| Crystal | Symmetry | Functional | Density [g/cc] | ⟨dNN⟩ [Å] | Lattice parameter a [Å] | Length of lattice vector b [Å] | Unit-cell edge length c [Å] | ∠(a, c) of the conventional cell [°] |
|---|---|---|---|---|---|---|---|---|
| InAlO3 | C2/m | DFT (LDA) | 5.934 | 1.911 | 11.13 | 3.027 | 6.494 | 103.9 |